Task: estimate the DD-PBE0 on HSE06 geometries result for Pd replacing Ga in alpha-GaN (defect charge 0, electron spin 3/2, point symmetry close to C_3v).
Answer: total net spin on gallium atoms 0.08 electrons, total net spin on nitrogen atoms 1.51 electrons and total net spin on palladium atoms 1.42 electrons